La<sub>2</sub>CN<sub>3</sub>Cl in Cmmm / HSE06 / calculated band gap E<sub>g</sub>: 2.74 eV
Cd<sub>14</sub>Au<sub>3</sub>Na<sub>2</sub> in R-3m / r2SCAN / calculated band gap E<sub>g</sub>: 0.00 eV
Fe<sub>2</sub>NaAs<sub>2</sub> in I4/mmm / HSE06 / calculated band gap E<sub>g</sub>: 0.29 eV
HgZnO2 in I-4m2 / HSE06 / calculated band gap E<sub>g</sub>: 2.40 eV
HgCu<sub>2</sub>SiS<sub>4</sub> in I-4 / HSE06 / calculated band gap E<sub>g</sub>: 1.99 eV
Ta2NbBr7 in I4/mmm / DD-r2SCANH with spin-orbit coupling / calculated band gap E<sub>g</sub>: 1.36 eV
TlCuTe in P63/mmc / HSE06 / calculated band gap E<sub>g</sub>: 0.00 eV
Pt<sub>4</sub>ScCe in F-43m / r2SCAN / calculated band gap E<sub>g</sub>: 0.00 eV